Compound; Case; Functional; Remark; Thermodynamic transition level ε(-1/-2) relative to the valence band maximum of amorphous InGa₃Zn₂O₈ [eV]
Zn on Hf's site near the interface of amorphous HfO2 on amorphous InGa3Zn2O8; 2.5 Å into the amorphous HfO2 from interface 2, at a site bonded to 6 O; TASK; "one site in one model; a metastable level in HSE06; the glass itself may hold the carrier; not converged with the cell's size; the same calculation in HSE06 missed its lab check"; 0.41